Task: estimate the LDA result for the (11-20) surface of gallium aluminum antimonide GaAlSb2 in R3m (film thickness 4.4 Å).
Answer: surface formation energy 0.58 J/m²